Calculated properties

DFT (r2SCAN) run on N₂ interstitial in amorphous In-Zn oxide with a cation ratio of In:Zn = 1:3, relative to N₂ gas with E_F at the conduction band minimum, for a void-adjacent site whose q = 0 configuration is molecular N₂ with neither N metal-bound (remark: a learned potential made the glass; not checked against measurements; without dispersion; one site in one model) finished: E_f (q = 0) = 1.28 eV
transition-state theory with Eckart tunneling on ωB97M-V//ωB97X-D3(BJ) run on gas-phase protolysis MoH2Cp2 + HCOOH → MoH(HCOO)Cp2 + H2 (remark: this method missed its lab check on rates) finished: log₁₀ of the second-order rate constant (cm³ molecule⁻¹ s⁻¹) in the infinite-pressure limit at 100 °C = -33.2, log₁₀ of the second-order rate constant (cm³ molecule⁻¹ s⁻¹) in the infinite-pressure limit at 200 °C = -29.1, log₁₀ of the second-order rate constant (cm³ molecule⁻¹ s⁻¹) in the infinite-pressure limit at 300 °C = -26.4, log₁₀ of the second-order rate constant (cm³ molecule⁻¹ s⁻¹) in the infinite-pressure limit at 400 °C = -24.5